DFT results

1. Li2BaGeSe2S2 (space group Fmm2): DFT-HSE06 calculated band gap 2.79 eV
2. MgVSi (space group P4/nmm), at 4 GPa: PBEsol+DMFT calculated band gap 0.00 eV
3. Rb4Li4Te3Se (space group I4mm): DFT-PBEsol calculated band gap 2.25 eV
4. YWN3 (space group Pm), -1.2% biaxial strain in the (001) plane: DFT-HSE06 calculated band gap 1.37 eV
5. Sr2Pd3 (space group Immm): HISS calculated band gap 0.00 eV
6. In3Al2AsSb4 (space group R3m): DFT-r2SCAN calculated band gap 0.00 eV
7. Ca2BiI (space group R-3m): HISS+SOC calculated band gap 1.29 eV
8. Ba4PTe2I (space group I4/mmm): DFT-HSE06 calculated band gap 1.47 eV
9. SrAu2Cd (space group R-3m): DFT-HSE06 calculated band gap 0.00 eV
10. LaHgAsO (space group P4/nmm): DFT-r2SCAN calculated band gap 0.41 eV
11. Mg2AsN3 (space group Cmc21): MN12-SX calculated band gap 4.26 eV
12. MgScPt (space group P21/m): rev-vdW-DF2 calculated band gap 0.00 eV